Simulation summary

Calculations on a surface O atom (bonded to 2 Hf, and to Mo of the adsorbate; 1.7 Å below the adsorbate-free surface's top heavy atom) beside intact adsorbed MoOCl4 on amorphous HfO2 with 6.7 OH per nm² (coverage 0.84 per nm²) with r2SCAN+rVV10 (remark: one small patch, and a learned potential made the glass; at best metastable, as a reacted form is lower; a bond of the surface opens) yield a shortest O–Hf bond length of 2.20 angstrom, a longest O–Hf bond of 2.39 angstrom and an O–Mo(ads) bond length of 1.84 angstrom.